Simulation summary

According to transition-state theory on rev-vdW-DF2//r²SCAN+rVV10, bis(ethylcyclopentadienyl)ruthenium adsorbed on a full inhibitor layer of HCOOH (bound by HCOOH + OH* → CHO2* + H2O; 4.1 per nm²), less one molecule per cell, on OH-terminated amorphous SiO2 (4.1 OH nm⁻²) (10 Pa gas pressure, 1.45 nm² cell) (remark: not checked against measurements; one patch of a glass that a learned potential made; the slab has a lower form; with estimated vibrations) has a common logarithm of the fraction of sites occupied by the intact molecule at equilibrium at 250 °C, disregarding reactions of -7.9.
At the transition-state theory on optB88-vdW//r²SCAN+rVV10 level, Mo(CO)6 adsorbed on a full inhibitor layer of acetylacetone (enol) (bound by Hacac + OH* → C5H7O2* + H2O; 3.6 per nm²) on OH-terminated amorphous Al2O3 (7.2 OH nm⁻²) (10 Pa gas pressure, 1.11 nm² cell) (remark: not checked against measurements; one patch of a glass that a learned potential made; the slab has a lower form; with estimated vibrations) shows a common logarithm of the fraction of sites occupied by the intact molecule at equilibrium at 250 °C, disregarding reactions of -6.9.
At the transition-state theory on optB88-vdW//r²SCAN+rVV10 level, WCl5 adsorbed on a full inhibitor layer of acetylacetone (enol) (bound by Hacac + NH2* → C5H7O2* + NH3; 3.4 per nm²) on amorphous Si3N4 surface with 4.3 NH2 nm⁻² and 4.3 NH nm⁻² (10 Pa gas pressure, 1.16 nm² cell) (remark: not checked against measurements; one patch of a glass that a learned potential made; the slab has a lower form; with estimated vibrations) shows a common logarithm of the fraction of sites occupied by the intact molecule at equilibrium at 400 °C, disregarding reactions of -1.8.
At the transition-state theory on optB88-vdW//r²SCAN+rVV10 level, HfCl4 adsorbed on a full inhibitor layer of acetylacetone (enol) (bound by Hacac → C5H7O2* + H*; 2.6 per nm²) on clean C54-TiSi2(001) surface (10 Pa gas pressure, 1.57 nm² cell) (remark: not checked against measurements; the slab has a lower form; with estimated vibrations) shows a common logarithm of the fraction of sites occupied by the intact molecule at equilibrium at 250 °C, disregarding reactions of -9.0.
At the transition-state theory on HSE06-D3(BJ)//r²SCAN+rVV10 level, HfCl4 adsorbed on a full inhibitor layer of butylphosphonic acid (bound by BuPO3H2 + OH* → PC4H10O3* + H2O; 4.7 per nm²) on OH-terminated amorphous Ta2O5 (4.7 OH nm⁻²) (10 Pa gas pressure, 1.27 nm² cell) (remark: not checked against measurements; one patch of a glass that a learned potential made; the slab has a lower form; with estimated vibrations) shows a common logarithm of the fraction of sites occupied by the intact molecule at equilibrium at 250 °C, disregarding reactions of -7.9.
According to transition-state theory on r²SCAN+rVV10, tricarbonyl(trimethylenemethane)ruthenium adsorbed on a full inhibitor layer of aniline (bound by aniline + OH* → C6H6N* + H2O; 2.3 per nm²) on hydroxylated m-ZrO2(-111) with 4.5 bridging OH/nm² (10 Pa gas pressure, 1.33 nm² cell) (remark: not checked against measurements; with estimated vibrations) has a common logarithm of the fraction of sites occupied by the intact molecule at equilibrium at 250 °C, disregarding reactions of -5.0.
According to transition-state theory on rev-vdW-DF2//r²SCAN+rVV10, bis(cyclopentadienyl)dihydridomolybdenum adsorbed on a full inhibitor layer of aniline (bound by aniline → C6H6N* + ½ H2; 2.0 per nm²), less one molecule per cell, on clean W(110) (10 Pa gas pressure, 1.48 nm² cell) (remark: not checked against measurements; with estimated vibrations) has a common logarithm of the fraction of sites occupied by the intact molecule at equilibrium at 250 °C, disregarding reactions of 0.0.
According to transition-state theory on r²SCAN+rVV10, tetrakis(dimethylamido)molybdenum adsorbed on Cu2O(100) with 5.6 bridging OH per nm² (a model of copper's native oxide) (1.43 nm² cell, gas at 10 Pa) (remark: not checked against measurements) has a common logarithm of the fraction of sites occupied by the intact molecule at equilibrium at 250 °C, disregarding reactions of -4.0.